crystal & symmetry & theory & result \\
\hline
orthorhombic La2TiVN5 & Cmc2_1, #36 & r²SCAN & electron effective mass along [100] 0.47 m0; electron effective mass me* along the c direction 0.65 m0; conduction-band effective mass along b 2.7 m0 \\
monoclinic C8H20Br4N2Pb & P2_1/c, #14 & r2SCAN+rVV10 & electric field gradient Vzz at N 1.28 ×10²¹ V/m²; asymmetry parameter η of the N EFG tensor 0.48; unsigned quadrupole coupling constant (QCC) of N 0.632 MHz; highest NQR transition frequency for N 0.550 MHz; electric field gradient Vzz at Pb -10.7 ×10²¹ V/m²; asymmetry parameter η of the Pb EFG tensor 0.29 \\